First-principles data

Crystal; Symmetry; Case; Theory; Remark; Result
RhNb; P4/mmm; -; AM05; -; DOS near E_F (about ±0.4 eV) 0.825 states/eV per atom
Al8CuMoTa; Cm; Cu_Al^× center (next to 7 Al, 3 Cu and 2 Mo), supercell of 33 atoms; r2SCAN; doubtful: the average over energy may be far from the value at the Fermi level itself, and can even change the other way; DOS near E_F (about ±0.4 eV) 0.247 states/eV per atom
La8Ge3AsTe4; R-3m; Vac_Te^× center (site 1 of 2), 32-atom cell, μ_i = μ_i(pure element); HSE06; doubtful: it includes the strain energy of another functional's geometry; defect formation enthalpy ΔH_f 4.53 eV
Zn3Cd2MgO6; Pm; Cu_Cd center (site 1 of 2), 1-in-4 replacement; TASK; -; "M_tot per cell 0.994 μB; maximum site-projected spin moment 0.648 μB"